Crystal, Symmetry, Case, Functional, Remark, Result
L12 Pd₃Au, -, "(110) biaxial strain, ε = -2%", PET-OMAD-S (machine-learned potential), -, E_strained − E_unstrained 8.288 meV atom⁻¹; average in-plane stress (tensile positive) -4.525 GPa
SrPbRu2O6, I-42m, "+2.4% biaxial strain in the (100) plane, other dimensions held", PBE, doubtful, E_strained − E_unstrained 15.05 meV atom⁻¹
N2 Nb1 Ta1, Pmm2, "under biaxial strain of +3% in the (001) plane, other dimensions fixed", PBE, -, E_strained − E_unstrained 46.92 meV atom⁻¹; average in-plane stress (tensile positive) 21.34 GPa
anatase (TiO₂), -, "(110) biaxial strain, ε = -3%", LDA, -, E_strained − E_unstrained 14.74 meV atom⁻¹; average in-plane stress (tensile positive) -6.893 GPa
F2 H4 N2 Sn1, C2/m, +0.75% [001]/[010] shear strain, r2SCAN+D3(BJ), -, E_strained − E_unstrained 0.005 meV atom⁻¹; stress in shear 0.058 GPa
Y3InC, Pm-3m, "+2.4% biaxial strain in the (110) plane, other dimensions held", r²SCAN, -, E_strained − E_unstrained 16.99 meV atom⁻¹; average in-plane stress (tensile positive) 4.597 GPa
Al2 In1 N5 Sc2, Immm, under uniaxial strain of -1.5% in the [100] direction, PET-OMat-S (machine-learned potential), -, "E_strained − E_unstrained 2.957 meV atom⁻¹; σ (uniaxial, tension positive) -6.091 GPa"
epsilon-FeSi, P2₁3, under uniaxial strain of +0.8% in the [001] direction, PBE, -, "E_strained − E_unstrained 0.650 meV atom⁻¹; σ (uniaxial, tension positive) 2.436 GPa"
hexagonal CdSe, -, under uniaxial strain of -3% in the [0001] direction, bond-order (force field), -, "E_strained − E_unstrained 5.145 meV atom⁻¹; σ (uniaxial, tension positive) -2.042 GPa"
Ag2InSn, P3m1, -1% biaxial strain in the (0001) plane, PBEsol, -, E_strained − E_unstrained 0.961 meV atom⁻¹; average in-plane stress (tensile positive) -0.793 GPa
Pb4 Se5 Sn1, I4/mmm, under uniaxial strain of -0.8% in the [001] direction, PBE, -, "E_strained − E_unstrained 0.722 meV atom⁻¹; σ (uniaxial, tension positive) -0.965 GPa"
Cr1 Mo1 N2, Cm, "(100) biaxial strain, ε = +2.4%", SevenNet-l3i5 (machine-learned potential), -, E_strained − E_unstrained 19.44 meV atom⁻¹; average in-plane stress (tensile positive) 13.89 GPa
Al1 Ga1 Mg1 O4, Imma, "uniaxial [100] strain of -2.4%, laterally clamped", PBEsol, -, "E_strained − E_unstrained 6.467 meV atom⁻¹; σ (uniaxial, tension positive) -8.357 GPa"
wurtzite GaSb, P6₃mc, "(0001) biaxial strain, ε = +1%", PBEsol, -, E_strained − E_unstrained 1.879 meV atom⁻¹; average in-plane stress (tensile positive) 1.106 GPa
defect chalcopyrite ZnGa2S4, I-4, -1% biaxial strain in the (001) plane, PET-OMAD-S+D3(BJ) (machine-learned potential), -, E_strained − E_unstrained 0.872 meV atom⁻¹; average in-plane stress (tensile positive) -0.746 GPa
Hf1 Nb2 O8 Zr1, P2/m, under uniaxial strain of +3% in the [010] direction, PET-OMAD-S (machine-learned potential), -, "E_strained − E_unstrained 6.334 meV atom⁻¹; σ (uniaxial, tension positive) 6.467 GPa"
Hf1 S3 Se5 Sn3, Pm, "(001) biaxial strain, ε = -1.5%", SevenNet-0+D3(BJ) (machine-learned potential), -, E_strained − E_unstrained 3.727 meV atom⁻¹; average in-plane stress (tensile positive) -1.686 GPa
hexagonal Ge₂Bi₂Te₅, -, "(0001) biaxial strain, ε = -1%", r2SCAN+rVV10, -, E_strained − E_unstrained 1.683 meV atom⁻¹; average in-plane stress (tensile positive) -0.830 GPa
α-Zn₃P₂, -, "(001) biaxial strain, ε = +2%", PBEsol, -, E_strained − E_unstrained 4.349 meV atom⁻¹; average in-plane stress (tensile positive) 2.072 GPa
Ag6 Co5 Cu1, P3m1, "(101̄0) biaxial strain, ε = -3.6%", MACE-MPA-0 (machine-learned potential), -, E_strained − E_unstrained 23.67 meV atom⁻¹; average in-plane stress (tensile positive) -7.466 GPa
Hg1 Se1 Sn1 Te1, -, "free-standing 2D crystal, under an in-plane biaxial strain of +1.5%", PBEsol, -, E_strained − E_unstrained 1.765 meV atom⁻¹; average in-plane stress (tensile positive) 0.643 N/m
chalcopyrite AgGaSe₂, -, "(001) biaxial strain, ε = -1.2%", PBE, -, E_strained − E_unstrained 1.326 meV atom⁻¹; average in-plane stress (tensile positive) -0.642 GPa
Cl4 Fe3 Ga3 N4, Imm2, "(001) biaxial strain, ε = +1.6%", MACE-MPA-0 (machine-learned potential), -, E_strained − E_unstrained 2.907 meV atom⁻¹; average in-plane stress (tensile positive) 1.840 GPa
Pt3NiGeSi3, Pm, +1.6% biaxial strain in the (001) plane, MACE-MPA-0 (machine-learned potential), -, E_strained − E_unstrained 5.071 meV atom⁻¹; average in-plane stress (tensile positive) 3.307 GPa
Si1 Sn1, Pmma, "under biaxial strain of +1.5% in the (001) plane, other dimensions fixed", GFN1-xTB (tight binding), -, E_strained − E_unstrained 5.448 meV atom⁻¹; average in-plane stress (tensile positive) 2.134 GPa
Cd1 Hg1 Te5 Zn3, Cm, under uniaxial strain of +2% in the [001] direction, PET-OMat-S (machine-learned potential), -, "E_strained − E_unstrained 1.220 meV atom⁻¹; σ (uniaxial, tension positive) 0.627 GPa"
Ag1 Ba2 Sb1, Fm3̄m, +3.38% [110]/[001] shear strain, PET-OMat-S (machine-learned potential), -, E_strained − E_unstrained 1.858 meV atom⁻¹; stress in shear 0.484 GPa
ilmenite ZnSnO₃, -, "under biaxial strain of +1.5% in the (0001) plane, other dimensions fixed", PBEsol, -, E_strained − E_unstrained 6.460 meV atom⁻¹; average in-plane stress (tensile positive) 6.224 GPa
O2 Si1, Ima2, "(001) biaxial strain, ε = -1%", PBEsol, -, E_strained − E_unstrained 1.529 meV atom⁻¹; average in-plane stress (tensile positive) -1.024 GPa
W3Re, Pm-3n, -3% biaxial strain in the (001) plane, EAM (force field), -, E_strained − E_unstrained 26.08 meV atom⁻¹; average in-plane stress (tensile positive) -9.555 GPa
Al1 Cu2 Ga1 Se4, I4̄, "uniaxial [001] strain of -1.5%, laterally clamped", MACE-MPA-0 (machine-learned potential), -, "E_strained − E_unstrained 1.288 meV atom⁻¹; σ (uniaxial, tension positive) -1.229 GPa"
Hf3 Nb1 O8, P4̄m2, "(110) biaxial strain, ε = +0.8%", PET-MAD-S 1.6 (machine-learned potential), -, E_strained − E_unstrained 1.749 meV atom⁻¹; average in-plane stress (tensile positive) 3.256 GPa